Simulation summary

compound & symmetry & theory & result \\
\hline
orthorhombic LaPdAg & No. 51 & r2SCAN & quadrupole coupling size (Pd) 168 MHz; highest NQR line (Pd) 49.9 MHz; field gradient Vzz (Ag) 8.80 ×10²¹ V/m²; field gradient's asymmetry (Ag) 0.52 \\
monoclinic ordered LaNiIn0.5Al0.5 & No. 8 & r2SCAN & quadrupole coupling size (Al) 8.98 MHz; highest NQR line (Al) 2.48 MHz \\